First-principles data

| formula | system | method | remark | result |
|---|---|---|---|---|
| wz-GaN with a cation-site Sc concentration of 8.33% | (0001) growth plane, -1% biaxial strain, one quasi-random Ga44Sc4N48 simulation cell, free of domain walls | LDA | the same calculation in r2SCAN+rVV10 missed its lab check | d33,f along the film normal 2.23 pm/V |
| wurtzite Al0.67Sc0.33N with Y on 16.7% of the cation sites | (0001) film at -3% biaxial strain, one quasi-random Al24Sc16Y8N48 cell, single domain | r²SCAN | the same calculation in r2SCAN+rVV10 missed its lab check | d33,f along the film normal 8.67 pm/V |
| polar Pca2₁ phase of Hf0.5Zr0.5O2 with 3.12 cat.% Be and compensating vacancies on 1.56% of O sites | coherently strained (111) film, +2% biaxial, disorder represented by one Zr16Hf15BeO63 quasirandom cell, single ferroelectric domain, 1-axis long, 3-axis parallel to the fluorite-referenced polarization | GGA-PBEsol | not checked against measurements | d33,f along the film normal 3.16 pm/V |
| wurtzite-type AlN with calcium substituted on 16.7% and zirconium on 16.7% of the cation sites | (0001) growth plane, -1% biaxial strain, one quasi-random Al32Ca8Zr8N48 simulation cell, free of domain walls | GGA-PBEsol | the same calculation in r2SCAN+rVV10 missed its lab check | d33,f along the film normal 7.67 pm/V |
| wurtzite-type Al0.67Sc0.33N with calcium substituted on 8.33% and hafnium on 8.33% of the cation sites | cell and ions relaxed to zero stress, one Al24Sc16Hf4Ca4N48 SQS cell, single ferroelectric domain | r²SCAN | the same calculation in r2SCAN+rVV10 missed its lab check; functionals disagree widely | thin-film piezoelectric coefficient d33,f along c, substrate-clamped 19.54 pm/V |
| wz-AlN with a cation-site La concentration of 16.7% | (0001) growth plane, +3% biaxial strain, one quasi-random Al40La8N48 simulation cell, free of domain walls | r2SCAN+rVV10 | this method missed its lab check | d33,f along the film normal 6.41 pm/V |
| wz-GaN with a cation-site Er concentration of 50% | cell and ions relaxed to zero stress, one Ga24Er24N48 SQS cell, single ferroelectric domain | LDA | the same calculation in r2SCAN+rVV10 missed its lab check | thin-film piezoelectric coefficient d33,f along c, substrate-clamped 14.98 pm/V |
| wurtzite ZnO with Ca on 8.33% of the cation sites | (0001) film at +3% biaxial strain, one quasi-random Zn44Ca4O48 cell, single domain | LDA | the same calculation in r2SCAN+rVV10 missed its lab check | d33,f along the film normal 13.38 pm/V |
| wurtzite AlN with oxygen substituted on 6.25% of anion sites and a compensating cation-vacancy concentration of 2.08% of cation sites | (0001) film at -1% biaxial strain, Al47N45O3 cell, single domain | r2SCAN+rVV10 | this method missed its lab check | d33,f along the film normal 3.30 pm/V |
| wz-AlN with a cation-site Sc concentration of 8.33% | (0001) growth plane, +3% biaxial strain, one quasi-random Al44Sc4N48 simulation cell, free of domain walls | r2SCAN+rVV10 | not checked against measurements | d33,f along the film normal 10.17 pm/V |
| polar orthorhombic (Pca21) Hf0.5Zr0.5O2 with N on 3.12% of the anion sites and compensating vacancies on 1.56% of the O sites | (001) film at +2% biaxial strain, one quasi-random Hf16Zr16O61N2 cell, single domain, axis 1 the long one and 3 along the polarization as counted from fluorite | LDA | not checked against measurements | d33,f along the film normal -4.92 pm/V |
| wz-AlN with a cation-site In concentration of 16.7% | (0001) growth plane, +1% biaxial strain, one quasi-random Al40In8N48 simulation cell, free of domain walls | GGA-PBEsol | the same calculation in r2SCAN+rVV10 missed its lab check | d33,f along the film normal 5.05 pm/V |
| polar Pca2₁ phase of ZrO2 with 6.25 cat.% Gd and compensating vacancies on 1.56% of O sites | coherently strained (001) film, +1% biaxial, disorder represented by one Zr30Gd2O63 quasirandom cell, single ferroelectric domain, 1-axis long, 3-axis parallel to the fluorite-referenced polarization | r2SCAN+rVV10 | not checked against measurements | d33,f along the film normal -4.41 pm/V |
| wz-GaN with a cation-site Lu concentration of 16.7% | (0001) growth plane, +1% biaxial strain, one quasi-random Ga40Lu8N48 simulation cell, free of domain walls | GGA-PBEsol | the same calculation in r2SCAN+rVV10 missed its lab check | d33,f along the film normal 5.53 pm/V |
| Hf0.5Zr0.5O2, polar orthorhombic phase (Pca21) | coherently strained (111) film, -2% biaxial, disorder represented by one Hf16Zr16O64 quasirandom cell, single ferroelectric domain, 1-axis long, 3-axis parallel to the fluorite-referenced polarization | LDA | not checked against measurements | d33,f along the film normal -2.74 pm/V |
| polar Pca2₁ phase of Hf0.5Zr0.5O2 with 6.25 cat.% Ca and compensating vacancies on 3.12% of O sites | coherently strained (111) film, -2% biaxial, disorder represented by one Hf15Zr15Ca2O62 quasirandom cell, single ferroelectric domain, 1-axis long, 3-axis parallel to the fluorite-referenced polarization | LDA | not checked against measurements | d33,f along the film normal -4.34 pm/V |